First-principles data

- gaseous GaH(OMe)2, name: hydridodimethoxogallium: binary-encounter-Bethe (BEB) theory on G0W0 levels//ωB97X-D3(BJ) (remark: not checked against measurements) electron energy at the peak of the ionisation cross section 84 eV
- reaction of adsorbed ZrCl4 with adsorbed AlCl2 to adsorbed AlCl3 and adsorbed ZrCl3 on Al-terminated D0₂₃-ZrAl3(110): harmonic transition-state theory on RPBE//rev-vdW-DF2 (remark: close to its periodic image, so may depend on the cell's size) log10 of the forward reaction rate per site in s⁻¹ at unit coverages and 200 °C 5.2, log10 of the forward reaction rate per site in s⁻¹ at unit coverages and 300 °C 6.5, log10 of the forward reaction rate per site in s⁻¹ at unit coverages and 400 °C 7.4, log10 of the reverse rate constant in s⁻¹ at 300 °C, per site at unit coverages 10.0
- ZrO2(001) (monoclinic, clean surface), ordered monolayer of the thiol C8H18S (R-SH → RS* + H*, R = octyl, H* on a surface anion), 1-molecule cell, 3.73 molecules/nm²: r2SCAN+rVV10 on rev-vdW-DF2 geometries (remark: not checked against measurements; the surface may rebuild to a lower form) monolayer formation energy per molecule from the uncoated substrate and the vapor (negative values favorable) -2.28 eV
- 4H-SiC in P63mc, Pt on Si's site, 4H polytype, charge -1, spin 3/2, on the hexagonal site of Si, about C3v symmetry, nucleus: Si with 4 C at 1.84 to 1.90 Å, 3.11 Å from the atom with the most spin, mean of 3 alike: r2SCAN on HSE06 geometries (remark: the isotropic part lacks core polarization) ²⁹Si isotropic hyperfine coupling constant -3.84 MHz, anisotropic part b of the silicon-29 hyperfine interaction (where A∥ = a + 2b) -0.45 MHz
- (C2H5)C5H5(a) → (C2H5)C5H4(a) + H(a) on rhodium (100), EtCpH: 1-ethylcyclopentadiene: rev-vdW-DF2 (remark: this method missed its lab check) barrier height from the adsorbed reactant to the transition state 0.13 eV, apparent activation barrier, referenced to the gas-phase reactant -2.54 eV
- a-GaZnO (Ga:Zn = 2:1), O atom (bonded to 3 Ga; 3.14 Å from the defect) at an O vacancy (charge 0; the missing O was bonded to 2 Ga and 1 Zn; nearest metals Zn at 1.3 Å, Ga at 1.6 Å, Ga at 2.8 Å, Ga at 3.2 Å and Ga at 3.5 Å): r2SCAN (remark: such values missed their lab check; a learned potential made the glass; includes a lasting rearrangement of the glass) C_Q (e²qQ/h) of ¹⁷O 5.60 MHz, quadrupolar asymmetry parameter η_Q 0.54
- a-InGaO (In:Ga = 2:1), O atom (bonded to 4 In; 3.04 Å from the defect) at an O vacancy (charge 0; the missing O was bonded to 2 In and 1 Ga; nearest metals Ga at 1.6 Å, In at 1.9 Å, In at 2.6 Å, Ga at 3.1 Å and In at 3.6 Å): r2SCAN (remark: such values missed their lab check; a learned potential made the glass) C_Q (e²qQ/h) of ¹⁷O 2.17 MHz, quadrupolar asymmetry parameter η_Q 0.83
- bare rutile-phase TiO2(110) slab, etch step *OH + *OH → *O + H2O(g) (H2O forming from OH and a neighbouring OH; once the site has reacted with 2 HCl), periodic surface cell, 1.15 nm² in area: rev-vdW-DF2//r2SCAN+rVV10 (remark: not checked against measurements; sensitive to the slab's thickness; the initial surface may have a lower form) activation energy E_a 1.28 eV, activation energy of the reverse reaction, measured from the adsorbed products 0.87 eV
- ScAl7N8 in Cm, interstitial Li, an ordered alloy: DD-RSH-CAM (remark: a lower state may be missing; the carriers may be the host's own; this method missed its lab check on levels) 300 K emission peak width (FWHM) for capture of a VBM hole by the 0 charge state 0.71 eV
- clean GaAs(110) surface, F atom (bonded to As of the surface) of reacted XeF2 (split into Xe (with no bond to the surface), F (on Ga) and F (on As)), adsorbed at a surface density of 0.74 × 10¹⁴ per cm²: r2SCAN on r2SCAN+rVV10 geometries (remark: other products may be lower) F Bader charge (ground state) -0.67 e, final-state partial charge on F from Bader analysis, including the charge of the core hole 0.01 e, adsorbate Bader electron gain in the core-hole state (overstates charge transfer) 0.29
- TiC in Fm-3m, Be substitutional on C (Be_C): RPBE on r2SCAN geometries (remark: not checked against measurements) defect formation energy of dissolved Be, carbon chemical potential from diamond, Be from its bulk 2.63 eV
- a shorted capacitor of wurtzite Zn0.67Mg0.33O (0001) between Ta(110) electrodes, 8 cation planes thick, ordered alloy with zigzag chains of the rarer cation, bcc Ta strained to fit the film, single domain: PBEsol with a finer k-mesh on r2SCAN+rVV10 geometries (remark: the same calculation in r2SCAN+rVV10 missed its lab check; an interface reacted; carriers spilled into the film in r2SCAN+rVV10, so barriers and fields reflect a pinned band edge, not the interface; includes any change in the interface's bonding) ΔΦ_B for electrons (P away from electrode − P toward electrode) -0.05 eV
- the aqueous oxidation of the Si-Ge bond of SiH(GeH3)(OH)-GeH3 (a cluster model of SiGe) by H2O2 with NH3, 3 further explicit waters, etchant at 1 mol/L, its parts already together, multistep oxidation: ωB97M-V/C-PCM//B3LYP-D4 (remark: this method missed its lab check) Gibbs free energy of association of the separated reactants into the reactant complex at 25 °C 21.2 kJ mol⁻¹, Gibbs free energy of the first transition state (Si-O bond formation and H transfer) relative to the separated reactants at 25 °C 43.0 kJ mol⁻¹, G_rel of the intermediate (adduct, 25 °C, separated reactants as reference) 33.9 kJ mol⁻¹, ΔG(isolated reactants → TS2) at 25 °C (Ge-O formation, Si-Ge and O-O cleavage and H transfer in TS2) 49.1 kJ mol⁻¹, relative Gibbs energy of the post-reaction complex (25 °C, separated reactants as zero) -426.6 kJ mol⁻¹
- hydroxylated α-Al2O3(0001) slab bearing 15.3 bridging OH per square nanometer of surface, band of the O-H stretch of hydrogen-bonded OH bonded to two Al and Hf (one mode per cell) at the reacting site after the step O-H* + O-Hf(OH)3* → (O)2Hf(OH)2* + H2O (earlier: HfCl4 binds at O-H and loses Cl as HCl, then H2O replaces the grafted group's Cl with OH, releasing HCl (three times)), computational cell 1.4 nm² in area: PBEsol (remark: not checked against measurements; the product may have lower forms) infrared band strength per cell for out-of-plane polarisation 1.4 km/mol
- H interstitial defect in amorphous InGaZnO4, cooling rate = 3 K/ps, simulation cell of 168 atoms, sample ID 6: HISS (remark: a learned potential made the glass; the activation energy is too high, to judge by measurements) long-range E_m from the lowest-energy site in the +1 charge state 1.63 eV
- cubic Y2O3 in Ia-3, F substitutional on O (F_O), total magnetic moment 1 μB for q = 0 and 0 μB for q = -1, metastable configuration at q = 0: HSE06 (remark: it has rearranged away from the named sites; the host also self-traps holes; such values missed their lab check) 0 K emission peak width (FWHM) for capture of a VBM hole by the -1 charge state 0.47 eV